| crystal | case | theory | Ni-Cl distance in the transition state (breaking bond) [Å] | magnitude of the transition state's imaginary frequency (rigid slab) [cm-1] | net Bader charge on the adsorbate in the transition state [e] | zero-point correction to the forward barrier [eV] |
|---|---|---|---|---|---|---|
| dissociation of adsorbed NiCl$_2$ into adsorbed NiCl and Cl on Ni/Si-terminated NiSi(111) at a preadsorbed Si coverage of 2.6 nm⁻² | surface cell area 1.16 nm² | rev-vdW-DF2 | 2.86 | 71 | -1.47 | -0.01 |